When gas-phase TaF4(NH2) fragmenting into TaF3(NH2) and atomic fluorine is calculated with ωB97M-V//ωB97X-D3(BJ) (remark: not checked against measurements), the bond dissociation energy at 0 K is 6.22 eV. When the band of the antisymmetric N-H stretch of weakly hydrogen-bonded NH2 bonded to Si (2 modes per cell) at the reacting site after the step N-H* + Si(nPr)Cl3 → N-Si(nPr)Cl2* + HCl on β-Si3N4(0001) surface terminated with 6.0 NH2 and 6.0 NH per nm² (1.5 nm² cell) is calculated with PBEsol (remark: such values missed their lab check in r2SCAN+rVV10; the product may have lower forms), the harmonic wavenumber (intensity-weighted mean) is 3489 cm-1. We ran LAK on r2SCAN geometries on a Zn atom (bonded to 4 O; 2.54 Å from the defect) at an O vacancy holding two H (charge 0; as two H on metals; the missing O was bonded to 1 Ga and 3 Zn; nearest metals Zn at 1.7 Å, Zn at 1.9 Å, Zn at 2.5 Å, Ga at 3.1 Å and In at 3.4 Å) in a-InGaZnO4 (remark: such values missed their lab check; a learned potential made the glass) and found that its quadrupole coupling C_Q of ⁶⁷Zn is 25.7 MHz. When the reaction Al-O + CH3OH → Al-OCH3 + H-O of one molecule with one Al-O bond in Al2O3 (amorphous) (at one 1.81 Å bond picked as typical, with the attacked Al bonded to 4 O, and the leaving O to 4 Al at angles of 105°, 106° and 109° to the bond) is calculated with rev-vdW-DF2 on r2SCAN+rVV10 geometries (remark: barely checked against measurements; a learned potential made the glass; other bonds change too; probably about 0.2 eV too low, to judge by coupled cluster on molecules; the search is unsure in glasses with a metal; includes a lasting rearrangement of the glass; a higher saddle may lie on the way), the transition-state energy (relative to the free gas and the empty glass) is 4.95 eV. When the reaction [C6H17N2Si]* + Ru(dmpd)2 → dmpd* + [C6H17N2Si]Ru(dmpd)* (Ru(dmpd)2 = bis(2,4-dimethylpentadienyl)ruthenium) at a full inhibitor layer of bis(dimethylamino)dimethylsilane (bound by SiMe2(NMe2)2 → SiC6H17N2* + ½ H2; 1.9 per nm²) on clean (0001) surface of ruthenium (1.57 nm² cell) is calculated with rev-vdW-DF2//r2SCAN+rVV10 (remark: not checked against measurements; from a constrained structure, not a true saddle), the transition-state energy (relative to the separated reactants) is 3.16 eV and the activation barrier (from the adsorbed state) is 3.81 eV. When an ordered monolayer of the sulfonic acid C12H26O3S (R-SO3H → RSO3* + ½ H2, R = dodecyl) on bare TiN(100) surface (3.2 molecules per nm², 2 per cell) is calculated with optB88-vdW on rev-vdW-DF2 geometries (remark: this kind of calculation missed its lab check; such changes were mostly too negative; noisy by about 0.05 eV), the change in work function on coating is 0.97 eV. When the gas-phase reaction SeH(OMe) → SeH2 + HCHO is calculated with PBE0-D3(BJ) (remark: not checked against measurements), the reaction enthalpy at 298 K is -9.7 kJ/mol and the reaction entropy at 298 K and 1 bar is 138 J/(mol K). We ran ωB97M-V//r2SCAN+rVV10 on the reaction O-SiMe3* + AlCl3 → O-AlCl2* + SiMe3Cl (inhibitor's displacement; following O-H* + SiMe3(NMe2) → O-SiMe3* + HNMe2; the grafted Si is bonded to one O of the surface) on α-cristobalite SiO2(101) with 4.9 single silanols per nm² (1.63 nm² cell) (remark: not checked against measurements; a higher saddle may lie on the way; other bonds change too) and found that its activation barrier (from the adsorbed state) is 1.33 eV, its transition-state energy (relative to the separated reactants) is -0.33 eV, its reverse barrier (from the adsorbed products) is 1.10 eV and its overall barrier (largest rise from any state to a later one, desorption included) is 1.33 eV. When ytterbium-doped wurtzite AlN (4.17% of cation sites) (stress-free, one quasi-random Al46Yb2N48 cell, uniform polarization reversal through the layered hexagonal structure) is calculated with r2SCAN+rVV10 (remark: 4f levels left out), the volume per cation site (at the transition state) is 20.06 Å³, the c/a ratio (at the transition state) is 1.296 and the calculated band gap (at the transition state) is 3.7 eV. When O⁻ production by DEA to gas-phase NiOCl with NiCl as the neutral fragment is calculated with r2SCAN-D4//ωB97X-D3(BJ) (remark: not checked against measurements), the thermochemical threshold energy at 0 K is 2.78 eV. When the reaction Si2H6* → SiH3SiH2* + H* on Mo(110) precovered with 10.7 Si per nm² (1.12 nm² cell) is calculated with harmonic transition-state theory on optB88-vdW//rev-vdW-DF2 (remark: the same calculation in rev-vdW-DF2 missed its lab check on clean surfaces' barriers), the log10 of the forward rate constant in s⁻¹ (200 °C) is 9.9, the log10 of the forward rate constant in s⁻¹ (300 °C) is 10.2, the log10 of the forward rate constant in s⁻¹ (400 °C) is 10.5, the log10 of the backward rate constant in s⁻¹ (300 °C, per site at unit coverages) is 2.1 and the log10 of the reaction probability per collision from the gas (300 °C) is -1.1. We ran r2SCAN on wurtzite GaN with Sc on 41.7% of the cation sites ((0001) film at +2% biaxial strain, one quasi-random Ga28Sc20N48 cell) (remark: not checked against measurements) and found that its static permittivity perpendicular to c (at fixed strain) is 11.42 and its static permittivity along c (at fixed strain) is 15.81. We ran transition-state theory on rev-vdW-DF2//r2SCAN+rVV10 on the reaction HfCp(NMe2)3 → Hf(C5H5)(NMe2)2* + NMe2* (HfCp(NMe2)3 = (cyclopentadienyl)tris(dimethylamido)hafnium) at a full inhibitor layer of HCOOH (bound by HCOOH → CHO2* + ½ H2; 7.4 per nm²), less one molecule per cell, on clean (110) surface of tungsten (1.48 nm² cell, gas at 10 Pa) (remark: not checked against measurements; from a constrained structure, not a true saddle; the final products' energy is unknown; the inhibitors move aside, over an unknown barrier; with estimated vibrations) and found that its log10 of the net rate per site in s⁻¹, ignoring competing reactions (150 °C) is -41.9, its log10 of the net rate per site in s⁻¹, ignoring competing reactions (250 °C) is -35.2 and its log10 of the net rate per site in s⁻¹, ignoring competing reactions (350 °C) is -30.7. When O vacancy with added H near the amorphous HfO2/amorphous InGaZnO4 interface (1.0 Å into the amorphous InGaZnO4 from interface 1) is calculated with HSE06 (remark: one site in one model), the net spin moment (charge state -1) is 0.00 μB, the length of the H atom's shortest bond, to Zn (charge state -1) is 1.784 Å and the intrinsic atomic orbital (IAO) charge of the H atom (charge state -1) is -0.31 e. When polar orthorhombic (Pca21) ZrO2 with S on 6.25% of the anion sites (stress-free, Zr32O60S4 cell) is calculated with r2SCAN+rVV10, the mean Born effective charge of Zr is 5.38 e, the mean Born effective charge of O is -2.73 e and the mean Born effective charge of S is -2.06 e. We ran transition-state theory on r2SCAN+rVV10 on HfCl4 adsorbed on a full inhibitor layer of 3-hexyne (bound by hexyne + H* → C6H11*; 2.5 per nm²), less one molecule per cell, on amorphous HfO2 with 6.7 OH per nm² (1.19 nm² cell, gas at 10 Pa) (remark: not checked against measurements; one patch of a glass that a learned potential made; with estimated vibrations) and found that its log10 of the equilibrium fractional coverage by the intact molecule, ignoring reactions (250 °C) is 0.0.